First-principles data

According to PET-OMAD-S (machine-learned potential), Ba₄MgSe₅ [R-3m, no. 166] has a lowest zone-center optical phonon frequency (negative if imaginary) of 38.85 cm^-1.
At the HSE level, Cu₂HgSnTe₄ [I-42m, no. 121] shows a computed band gap of 0.37 eV.